rev-vdW-DF2//r2SCAN+rVV10 predicts that the reaction O-Sn(NMe2)3* + H2O → O-Sn(NMe2)2(OH)* + HNMe2 (co-reactant's ligand exchange; following O-H* + Sn(NMe2)4 → O-Sn(NMe2)3* + HNMe2; the grafted Sn is bonded to one O and one OH of the surface) on β-phase Ga2O3(010) surface after hydroxylation, with areal densities of 5.8 nm⁻² for terminal OH and 5.8 nm⁻² for bridging OH (in-plane supercell area 1.37 nm²) (remark: r2SCAN+rVV10 missed its lab check on barriers; a higher saddle may lie on the way; the reference surface relaxed to a lower form; the saddle may be that of another motion) has an activation barrier (from the adsorbed state) of 1.33 eV, a transition-state energy (relative to the separated reactants) of 0.58 eV and a reverse barrier (from the adsorbed products) of 0.67 eV.